{"formula": "ordered InTe0.5S0.5", "sg": "R3m, #160", "case": "temperature: 300", "xc": "Boltzmann equation in r2SCAN+rVV10", "mean lattice thermal conductivity at 300 K by the Boltzmann equation in r2SCAN [W/(m K)]": 6.70}